formula & case & functional & remark & result \\
\hline
a free-standing (010) film of 6 cation layers cut from polar orthorhombic (Pca21) Hf0.5Zr0.5O2 & polar axis c, Hf and Zr in alternate planes, with 1 H2O taken up on each face per 27 Å² cell & LDA on r2SCAN+rVV10 geometries & the same calculation in r2SCAN+rVV10 missed its lab check; the bare film is only metastable & binding energy per adsorbed H$_{2}$O relative to the pristine film (negative for favorable binding) -2.227 eV \\
amorphous oxide of Ga and Zn in the atomic ratio 2:1 & O atom (bonded to 1 Ga and 2 Zn; 3.37 Å from the defect) at interstitial H (charge +1; as a hydroxyl; nearest metals Ga at 2.3 Å, Ga at 2.4 Å, Ga at 2.6 Å, Zn at 2.6 Å and Zn at 3.0 Å) & DFT (r2SCAN) & such values missed their lab check; a learned potential made the glass & NQCC C_Q for ¹⁷O 4.43 MHz; asymmetry η$_{Q}$ of the quadrupole coupling tensor 0.63 \\
amorphous oxide of Ga and Zn in the atomic ratio 1:5 & O atom (neighbours Ga at 1.84 Å (which has 4 O), Ga at 1.88 Å (4 O), Ga at 1.97 Å (3 O); 3.52 Å from the defect) at an O vacancy (charge 0; the missing O was bonded to 1 Ga and 3 Zn; nearest metals Ga at 1.6 Å, Zn at 1.7 Å, Zn at 2.6 Å, Zn at 2.8 Å and Ga at 3.2 Å) & DFT (r2SCAN) & such values missed their lab check; a learned potential made the glass & NQCC C_Q for ¹⁷O 4.64 MHz; asymmetry η$_{Q}$ of the quadrupole coupling tensor 0.32 \\
AlH(CH$_{3}$)(ads) → AlH(ads) + CH$_{3}$(ads) on Al-terminated ZrAl3-type ZrAl$_{3}$(110) & - & harmonic transition-state theory on rev-vdW-DF2 & this method missed its lab check on barriers & log10 of the forward rate constant in s⁻¹ at 200 °C 6.9; log10 of the forward rate constant in s⁻¹ at 300 °C 7.9; log10 of the forward rate constant in s⁻¹ at 400 °C 8.6; base-10 logarithm of the per-site reverse rate constant in s⁻¹ at 300 °C and unit coverages 10.8 \\
non-crystalline In–Ga–Zn oxide with [In]:[Ga]:[Zn] = 1:1:2 & O atom (bonded to 2 In and 1 Zn at 1.87 to 2.15 Å), defect-free, quenched sample 7 & r2SCAN with semicore states & such values missed their lab check; a learned potential made the glass & NQCC C_Q for ¹⁷O 3.98 MHz \\
bare Si$_{0.5}$Ge$_{0.5}$(100) in the p(2×2) buckled-dimer reconstruction & O atom (bonded to 2 Si of the surface) of reacted N2O (split into N2 (with no bond to the surface) and O (on Si)), coverage 0.82 per nm² & PBEsol ΔSCF on r2SCAN+rVV10 geometries & not checked against measurements; one random arrangement of the alloy; other products may be lower & O 1s XPS chemical shift referenced to the O atom bonded to N in the free N$_{2}$O molecule -5.72 eV \\
bilayer of GaSe-type GaInS2 (S-In-Ga-S from the bottom) on ZrS2 with its upper layer shifted 5/6 of the cell's long diagonal from AbC CaaC stacking & sites lettered from the bottom, anions in capitals, strained to a common lattice, AbC AbbA is at 1/3 & r2SCAN+rVV10 & not checked against measurements & energy relative to AbC AbbA stacking 45.04 meV per unit cell; vertical distance between the nearest atomic planes of adjacent layers 3.389 Å; dipole potential step (upper vacuum relative to lower vacuum) 465.1 mV \\
α-Al$_{2}$O$_{3}$ & Al monovacancy next to Al-site Ge (VAl–GeAl), in its lowest form at each charge & hybrid DFT (HSE06) & the spin is unsure; not checked against measurements & relaxation volume of the defect with charge 0 4.3 Å3 \\